First-principles data

- zinc-blende silicon carbide, Au at the C position (Au<sub>C</sub>), charge state +1, free-carrier scattering neglected: r2SCAN + T-matrix and Boltzmann transport (remark: this method missed its lab check on dopants that give free carriers; the defect's scattering is probably a little low; rough, as its electronic state depends on the k-points) defect density required to reduce the lattice thermal conductivity by 10% at 300 K 2e+18 cm⁻³, defect density required to reduce the lattice thermal conductivity by 50% at 300 K 3e+19 cm⁻³
- corundum (alumina), Sc at the Al position (Sc<sub>Al</sub>), charge state -1, 1 unpaired electron, free-carrier scattering neglected, directionally averaged: PBEsol (partly with r2SCAN force constants) + T-matrix and Boltzmann transport (remark: the same calculation in r2SCAN missed its lab check on dopants that give free carriers; the defect's scattering is probably a little low; leaves out scattering by the defect's spin or reorientation; sensitive to a small gap between the defect's levels) defect density required to reduce the lattice thermal conductivity by 10% at 300 K 6.1e+19 cm⁻³